GGA-PBEsol run on orthorhombic GeSiO4 [No. 20] finished: heat of formation = -2.3 eV per atom
GGA-PBEsol run on rhombohedral Y2Sc2InN5 [No. 166] finished: heat of formation = -1.5 eV per atom
r2SCAN+D3(BJ) run on In4AlP2As3 [I-4m2] (remark: doubtful: it includes the strain energy of another functional's geometry) finished: heat of formation = -0.4 eV per atom
r²SCAN run on trigonal HfTh3Pd12 [No. 164] finished: heat of formation = -0.9 eV per atom
PET-MAD-S 1.6 (machine-learned potential) run on orthorhombic Li4AgAuF10 [No. 38] finished: heat of formation = -2.1 eV per atom
LDA run on Cd3S2Se [P-3m1] (remark: doubtful: it includes the strain energy of another functional's geometry) finished: heat of formation = -0.5 eV per atom
GGA-PBEsol run on RuSe2 [Pa-3] finished: heat of formation = -0.5 eV per atom [expt.: formation enthalpy -170.55 kJ/mol]
GGA-PBE run on rhombohedral SnCdSeTe [No. 160] finished: heat of formation = -0.4 eV per atom
LDA run on monoclinic Sn4Ge3 [No. 12] (remark: doubtful: it includes the strain energy of another functional's geometry) finished: heat of formation = 0.2 eV per atom
r2SCAN+rVV10 run on BiSbSeTe2 [R3m] (remark: doubtful: it includes the strain energy of another functional's geometry) finished: heat of formation = -0.2 eV per atom
r²SCAN run on Nb2CN [Amm2] finished: heat of formation = -0.9 eV per atom
vdW-DF-cx run on monoclinic Hf3S5Se [No. 8] (remark: doubtful: it includes the strain energy of another functional's geometry) finished: heat of formation = -1.7 eV per atom
PET-OMat-S (machine-learned potential) run on SnGeSi8C10 [C222] finished: heat of formation = -0.1 eV per atom
GGA-PBEsol run on WCoSi [Pnma] finished: heat of formation = -0.4 eV per atom
SevenNet-l3i5 (machine-learned potential) run on monoclinic In2Ga4AsP5 [No. 8] finished: heat of formation = -0.3 eV per atom
PET-OMAD-S+D3(BJ) (machine-learned potential) run on rhombohedral InAl4P5 [No. 160] finished: heat of formation = -0.4 eV per atom